First-principles data

7-layer stack of BN in Ab Bc Ca Ab Bc Ca Ab stacking, sites lettered from the bottom, anions in capitals by optB86b-vdW (remark: not checked against measurements; this method probably binds layers somewhat too strongly) -> interlayer adhesion energy per interface 25.72 meV Å⁻²
a stack of MoSe2, MoSe2 and WSe2 (bottom to top) in AbA CaC AbA stacking, sites lettered from the bottom, anions in capitals, strained to a common lattice by optB86b-vdW (remark: not checked against measurements; sensitive to the choice of valence shells) -> interlayer adhesion energy per interface 24.88 meV Å⁻²